r2SCAN gives an O atom (bonded to 4 In at 2.17 to 2.31 Å) in amorphous In-Ga oxide (In:Ga = 3:1) (defect-free, quenched sample 2) (remark: such values missed their lab check; a learned potential made the glass; the sign means little, as η is near 1) a C_Q(¹⁷O) of 2.44 MHz and an EFG asymmetry parameter η of 0.96. r2SCAN gives an O atom (bonded to 2 In, 1 Ga and 1 Zn; 2.43 Å from the defect) at an O vacancy holding one H (charge -1; as H on metal; the missing O was bonded to 2 In and 2 Ga; nearest metals In at 2.0 Å, In at 2.3 Å, Ga at 2.3 Å, Ga at 2.3 Å and In at 2.9 Å) in amorphous In-Ga-Zn oxide (In:Ga:Zn = 3:2:1) (remark: such values missed their lab check; a learned potential made the glass; it may ionize in a larger cell; metals trap two of the electrons, and in HSE06 such forms are almost never as stable as charge +1) a C_Q(¹⁷O) of -3.07 MHz and an EFG asymmetry parameter η of 0.42. r2SCAN predicts that an O atom (bonded to 1 In, 1 Ga and 1 Zn; 3.70 Å from the defect) at an O vacancy holding two H (charge +2; as one H on metal and a hydroxyl; the missing O was bonded to 3 Zn; nearest metals Zn at 1.8 Å, Zn at 2.2 Å, Zn at 2.5 Å, Zn at 3.2 Å and In at 3.7 Å) in melt-quenched amorphous InGaZnO4 (quench rate 270 K/ps) (remark: such values missed their lab check; a learned potential made the glass) has a C_Q(¹⁷O) of 4.95 MHz and an EFG asymmetry parameter η of 0.73. r2SCAN gives an O atom (bonded to 1 In and 2 Ga; to 3 In and 1 Ga without the defect; 2.45 Å from the defect) at an O vacancy holding one H (charge -1; as H on metal; the missing O was bonded to 3 In and 1 Ga; nearest metals In at 1.7 Å, Ga at 2.2 Å, In at 2.2 Å, Ga at 2.5 Å and Ga at 3.5 Å) in a-InGaO (In:Ga = 2:1) (remark: such values missed their lab check; a learned potential made the glass; metals trap two of the electrons, and in HSE06 such forms are almost never as stable as charge +1) a C_Q(¹⁷O) of -5.81 MHz and an EFG asymmetry parameter η of 0.77. HSE06 on r2SCAN geometries predicts that an O atom (bonded to 2 In, 1 Ga and 1 Zn; 3.27 Å from the defect) at an O vacancy holding two H (charge +2; as one H on metal and a hydroxyl; the missing O was bonded to 1 In, 1 Ga and 1 Zn; nearest metals Ga at 1.8 Å, Zn at 2.1 Å, In at 2.1 Å, Ga at 3.0 Å and Zn at 3.6 Å) in amorphous In-Ga-Zn oxide (In:Ga:Zn = 2:1:1) (remark: such values missed their lab check; a learned potential made the glass; includes a lasting rearrangement of the glass) has a C_Q(¹⁷O) of 2.98 MHz. LAK on r2SCAN geometries gives an O atom (bonded to 2 In, 1 Ga and 1 Zn; 2.68 Å from the defect) at interstitial H (charge -1; as a hydroxyl; nearest metals Zn at 2.4 Å, Ga at 2.5 Å, Ga at 2.6 Å, In at 2.8 Å and Ga at 2.8 Å) in amorphous In-Ga-Zn oxide (In:Ga:Zn = 2:1:2) (remark: such values missed their lab check; a learned potential made the glass; the structure isn't a minimum in HSE06; it may ionize in a larger cell; metals trap two of the electrons, and in HSE06 such forms are almost never as stable as charge +1; includes a lasting rearrangement of the glass) a C_Q(¹⁷O) of -2.58 MHz. r2SCAN predicts that an O atom (bonded to 3 Ga at 1.86 to 1.89 Å) in a-GaZnO (Ga:Zn = 1:1) (defect-free, melt-quenched sample 1) (remark: such values missed their lab check; a learned potential made the glass) has a C_Q(¹⁷O) of 5.40 MHz and an EFG asymmetry parameter η of 0.41. LAK on r2SCAN geometries gives an O atom (bonded to 3 In at 2.03 to 2.15 Å) in amorphous In2O3 (defect-free, quenched sample 3) (remark: such values missed their lab check; a learned potential made the glass) a C_Q(¹⁷O) of 3.30 MHz.